When the neutral point defect V_Si in CoPdSi (space group No. 129) (pure-element reservoirs, 24-atom supercell) is calculated with DFT (r2SCAN), the formation energy is 2.1 eV.
When the neutral point defect V_Hf (site 3 of 3) in Hf3ZrC2N2 (space group No. 160) (pure-element reservoirs, 32-atom supercell) is calculated with DFT (LDA) (remark: doubtful: it includes the strain energy of another functional's geometry), the formation energy is 6.4 eV.
We ran DFT (r2SCAN) on the neutral point defect Al_i in YAgAl (space group No. 157) (pure-element reservoirs, 54-atom supercell) and found that its formation energy is 1.7 eV.
When a neutral Ba vacancy in BaHAt (space group P4/nmm) (24-atom cell, from the pure elements) is calculated with hybrid DFT (HSE06) (remark: doubtful: it includes the strain energy of another functional's geometry), the formation energy is 7.6 eV.
We ran DFT (r2SCAN) on the neutral point defect V_Cu in AuCuNi3Sn2 (space group No. 1) (pure-element reservoirs, 35-atom supercell) and found that its formation energy is 0.8 eV.
We ran DFT (LDA) on the neutral point defect Ga_P (site 4 of 7) in Ga5Al2P7 (space group No. 8) (pure-element reservoirs, 42-atom supercell) (remark: doubtful: it includes the strain energy of another functional's geometry) and found that its formation energy is 2.9 eV.
We ran DFT (PBEsol) on the neutral point defect V_Si in chromium monosilicide (space group No. 129) (supercell size: 32 atoms, chemical potential limit: Cr-rich) and found that its formation energy is 1.8 eV.
When a neutral Ge interstitial in YMn2Ge2 (space group I4/mmm) (25-atom cell, from the pure elements) is calculated with DFT (PBEsol), the formation energy is 3.3 eV.
When a neutral Al vacancy (site 5 of 5) in Ti3Ru8Al5 (space group I4mm) (32-atom cell, from the pure elements) is calculated with DFT (r2SCAN), the formation energy is 4.6 eV.
We ran hybrid DFT (HSE06) on the neutral point defect H_i in In5GaN6 (space group No. 3) (pure-element reservoirs, 24-atom supercell) (remark: doubtful: it includes the strain energy of another functional's geometry) and found that its formation energy is 1.2 eV.
When the neutral point defect V_S (site 2 of 2) in Pb7S3Se4 (space group No. 12) (pure-element reservoirs, 42-atom supercell) is calculated with hybrid DFT (HSE06), the formation energy is 2.3 eV.
We ran vdW-DF-cx on the neutral point defect V_Cl (site 1 of 2) in RuCl2Br (space group No. 9) (pure-element reservoirs, 32-atom supercell) (remark: doubtful: it includes the strain energy of another functional's geometry) and found that its formation energy is 3.0 eV.
When the neutral point defect Tl_I (site 1 of 2) in K2ScTlI6 (space group No. 146) (pure-element reservoirs, 30-atom supercell) is calculated with DFT (LDA) (remark: doubtful: it includes the strain energy of another functional's geometry), the formation energy is 3.7 eV.
When the neutral point defect V_Os in osmium monosilicide (space group No. 221) (supercell size: 32 atoms, chemical potential limit: Si-rich) is calculated with vdW-DF3-opt2, the formation energy is 1.1 eV.
We ran PET-OMAD-S (machine-learned potential) on the neutral point defect V_Zr (site 1 of 3) in Zr5Ru6Al (space group No. 71) (pure-element reservoirs, 24-atom supercell) and found that its formation energy is 4.5 eV.
When a neutral W vacancy in a sheet of NbWS2Te2 (36-atom cell, from the pure elements) is calculated with PET-OMat-S (machine-learned potential), the formation energy is 3.6 eV.
We ran PET-OMat-S (machine-learned potential) on a neutral Fe vacancy in HfFe4Pd (space group F-43m) (24-atom cell, from the pure elements) and found that its formation energy is 1.8 eV.
We ran r²SCAN+SOC on a neutral Si interstitial in Ba5Ga5Si (space group P-6m2) (33-atom cell, from the pure elements) (remark: doubtful: it includes the strain energy of another functional's geometry) and found that its formation energy is 0.3 eV.
We ran hybrid DFT (HSE06) on the neutral point defect V_Te (3-fold site) in GeBiTe3 (space group No. 2) (pure-element reservoirs, 30-atom supercell) (remark: doubtful: it includes the strain energy of another functional's geometry) and found that its formation energy is 0.1 eV.
We ran DFT (LDA) on a neutral P vacancy in BaFeP (space group P4/nmm) (24-atom cell, from the pure elements) (remark: doubtful: it includes the strain energy of another functional's geometry) and found that its formation energy is 5.6 eV.
When the neutral point defect Zr_Ga in Zr2PtGa2 (space group No. 127) (pure-element reservoirs, 30-atom supercell) is calculated with MS1 (remark: doubtful: it includes the strain energy of another functional's geometry), the formation energy is 2.8 eV.
We ran hybrid DFT (HSE06) on the neutral point defect v_Ir in Y2VIr3 (space group No. 166) (pure-element reservoirs, 24-atom supercell) (remark: doubtful: it includes the strain energy of another functional's geometry) and found that its formation energy is 3.6 eV.
We ran MS-B86bl on the neutral point defect Sb_i in In4PAs2Sb (space group No. 115) (pure-element reservoirs, 32-atom supercell) (remark: doubtful: it includes the strain energy of another functional's geometry) and found that its formation energy is 2.8 eV.
We ran DFT (PBEsol) on the neutral point defect V_S in AgAlGeS4 (space group No. 82) (pure-element reservoirs, 35-atom supercell) and found that its formation energy is 2.1 eV.
We ran hybrid DFT (HSE06) on the neutral point defect V_C in MgCo6GaC2 (space group No. 225) (pure-element reservoirs, 40-atom supercell) (remark: doubtful: it includes the strain energy of another functional's geometry) and found that its formation energy is -1.0 eV.
When the neutral point defect V_Pt (site 1 of 3) in Pt5Pd3 (space group No. 166) (supercell size: 32 atoms, chemical potential limit: Pd-rich) is calculated with MACE-MPA-0 (machine-learned potential), the formation energy is 1.1 eV.
When a neutral N vacancy (next to 5 Ta) in Ta2MoN3 (space group Pmc21) (24-atom cell, from the pure elements) is calculated with DFT (PBEsol), the formation energy is 3.3 eV.
We ran DFT (PBEsol) on the neutral point defect V_Ru in Zr4Ru (space group No. 87) (supercell size: 25 atoms, chemical potential limit: Ru-rich) and found that its formation energy is 2.0 eV.
When a neutral Ba vacancy (next to 8 Ba) in Ba3Sr (space group Cmcm) (32-atom cell, Sr-rich) is calculated with PET-OMAD-S (machine-learned potential), the formation energy is 0.7 eV.
We ran r²SCAN+D3(BJ)-ATM on the neutral point defect V_As (site 2 of 4) in In5Ga2P3As4 (space group No. 8) (pure-element reservoirs, 42-atom supercell) (remark: doubtful: it includes the strain energy of another functional's geometry) and found that its formation energy is 2.7 eV.
When the neutral point defect V_Ga (site 3 of 3) in Ir6CoGa5 (space group No. 71) (pure-element reservoirs, 24-atom supercell) is calculated with OFR2 (remark: doubtful: it includes the strain energy of another functional's geometry), the formation energy is 1.9 eV.
We ran r²SCAN-L on the neutral point defect Zr_Ga in Zr4GaSnN2 (space group No. 187) (pure-element reservoirs, 32-atom supercell) (remark: doubtful: it includes the strain energy of another functional's geometry) and found that its formation energy is 1.6 eV.